Calculations on Ba2SbTaO6 (space group C2/m) with SevenNet-0 (machine-learned potential) (remark: without LO-TO splitting) yield a maximum zone-center phonon frequency (no LO-TO splitting) of 718 cm⁻¹. Calculations on Co3CuInSn (space group P3m1) with SevenNet-l3i5 (machine-learned potential) (remark: without LO-TO splitting) yield a maximum zone-center phonon frequency (no LO-TO splitting) of 230 cm⁻¹.